First-principles data

With WC, we obtain for Y3GeC (Pm-3m) a density of states within about 0.2 eV of the Fermi level of 0.439 states/eV per atom.
With DFT (PBEsol), we obtain for D022 TaPd3 (I4/mmm) (at 20 GPa) a density of states within about 0.2 eV of the Fermi level of 0.330 states/eV per atom and a mean Fermi velocity of 5.595 10⁵ m/s.
With AM05, we obtain for InNi2Co2U (Imm2) a density of states within about 0.2 eV of the Fermi level of 0.853 states/eV per atom.
With HSEsol, we obtain for CuCa (P6_3/mmc) (remark: doubtful) a density of states within about 0.2 eV of the Fermi level of 0.416 states/eV per atom.
With DFT-LDA, we obtain for SnNiCa (P4/nmm) a density of states within about 0.2 eV of the Fermi level of 0.701 states/eV per atom.
With DFT (PBEsol), we obtain for W3Cr3Ge2 (R32) a density of states within about 0.2 eV of the Fermi level of 0.644 states/eV per atom.
Calculations on ordered Zr0.5Ti0.5S (Pmma) with vdW-DF3-opt2 yield a density of states within about 0.2 eV of the Fermi level of 0.488 states/eV per atom.
With DFT (r2SCAN), we obtain for PbSn8 (I4/mmm) (remark: doubtful) a density of states within about 0.2 eV of the Fermi level of 0.476 states/eV per atom.